First-principles data

compound	space group	functional	remark	formation energy [eV per atom]
ordered Fe₃Al₀.₅Ga₀.₅Si₂	I4/mmm, tetragonal	DFT-HSE06	-	0.07
ordered Mg₀.₄Cd₀.₄Zn₀.₂Se	I-4m2, tetragonal	PET-MAD-S 1.6 (machine-learned potential)	-	-1.06
Mg₂Pt₆B	Fm-3m, cubic	DFT (LDA)	-	-0.67
Al₃Ga₂NPAs₃	Cm, monoclinic	DFT (LDA)	-	-0.46
InB₄PSb₄	I-4, tetragonal	DFT-r2SCAN	-	0.29
D019 MoRh3	P63/mmc	vdW-DF-C09	doubtful: it includes the strain energy of another functional's geometry	-0.27
Ta2CrMn2Co	C2/m	vdW-DF2	-	-0.20
ordered ZrTaSe₀.₇₅S₀.₂₅	I4mm, tetragonal	HSE06+D3(BJ)	-	-1.06
SrScCuTe₃	P2₁/m, monoclinic	DFT-PBEsol	-	-1.12
ordered Al₀.₂₅In₀.₇₅P₀.₇₅As₀.₂₅	Pm, monoclinic	DFT-r2SCAN	-	-0.44
TiRu2RhAl2	Cmmm	DFT (LDA)	doubtful: it includes the strain energy of another functional's geometry	-0.86
YAu₂Si₂	I4/mmm, tetragonal	PET-MAD-S 1.6 (machine-learned potential)	-	-0.60
Pt₂CuAl	I4/mmm, tetragonal	SCAN	-	-0.88
RaAu₂F₆	Immm, orthorhombic	DFT-HSE06	-	-1.82
CsKCdO2	C2/m	DFT-r2SCAN	-	-1.22
Hg4BeSeTe4	R3m	PET-OMAD-S (machine-learned potential)	-	-0.14